AlN(10-10), with one OH on each top Al and one H on each top N, recoil ejection of Al from the surface, kick along the outward normal to the Al atom, which has 4 Al-N bonds to the surface and lies 3.09 Å below the highest atom, 0.93 nm² cell at 0 K, one trajectory after a recoil of 24.74 eV by r2SCAN molecular dynamics → Al height change z(4.11 fs) − z(0) 0.54 angstrom, Al height change z(8.5 fs) − z(0) 1.07 angstrom, Al height change z(12.38 fs) − z(0) 1.52 angstrom, Al height change z(17.34 fs) − z(0) 2.05 angstrom, Al height change z(22.76 fs) − z(0) 2.58 angstrom, Al height change z(27.68 fs) − z(0) 3.01 angstrom
O-modified Al(110) (8.9 O nm⁻² added to the bare surface), recoil ejection of Al from the surface, single MD trajectory, 15.51 eV outward normal recoil of Al (2 Al-Al, 4 Al-O surface bonds, depth 0.49 Å below the top atom), cell area 0.90 nm², 0 K by r2SCAN molecular dynamics → Al height change z(46.45 fs) − z(0) 3.57 angstrom, Al height change z(55.45 fs) − z(0) 4.01 angstrom, Al height change z(67.5 fs) − z(0) 4.54 angstrom, Al height change z(80.78 fs) − z(0) 5.07 angstrom, Al height change z(92.54 fs) − z(0) 5.51 angstrom